Computed values

Crystal  Space group  Functional  E − E(Pna21 ordering) [meV atom⁻¹]
ordered Cd0.5Hg0.5S  Cm  Stillinger-Weber (force field)  0.050
BeSiN2  Pmn21  r2SCAN  138.9